Calculated properties

## initially adsorbate-free anatase TiO$_{2}$(001) with 3.1 × 10¹⁴ O atoms/cm² replaced, 2 F for each O, 1.28 nm² supercell
r2SCAN+rVV10 results
remark: from a provisional projection; the starting surface has a lower form
mean ICOHP of the intact Ti–O back bonds before modification, for surface Ti bonded to 1 F of the added atoms: -4.59 eV
⟨ICOHP⟩ of intact Ti–O backbonds, after modification, surface Ti with 1 added F: -4.67 eV

## hydroxylated MgO(111), with 13.1 bridging OH per nm², after replacing 6.6 OH per nm² by Br, 0.92 nm² cell
r2SCAN+rVV10 results
remark: a rebuilt layer, which a real surface needn't reach; from a provisional projection
mean ICOHP of the intact Mg–O back bonds before modification, for surface Mg bonded to 1 Br of the added atoms: -1.41 eV
⟨ICOHP⟩ of intact Mg–O backbonds, after modification, surface Mg with 1 added Br: -1.42 eV

## SrTiO$_{3}$(001) (tetragonal, SrO-terminated), bare before adsorption of 7.4 HBr per nm², 1.21 nm² supercell
r2SCAN+rVV10 results
remark: a rebuilt layer, which a real surface needn't reach; from a provisional projection
mean ICOHP of the intact Sr–O back bonds before modification, for surface Sr bonded to 1 Br of the added atoms: -0.63 eV
⟨ICOHP⟩ of intact Sr–O backbonds, after modification, surface Sr with 1 added Br: -0.59 eV

## restructured a-Al$_{2}$O$_{3}$ with OH groups after adsorption of 0.9 HCl molecules per nm², 1.11 nm² supercell
r2SCAN+rVV10 results
remark: a rebuilt layer, which a real surface needn't reach; from a provisional projection; one patch of a glass that a learned potential made
mean ICOHP of the intact Al–O back bonds before modification, for surface Al bonded to 1 Cl of the added atoms: -5.53 eV
⟨ICOHP⟩ of intact Al–O backbonds, after modification, surface Al with 1 added Cl: -5.55 eV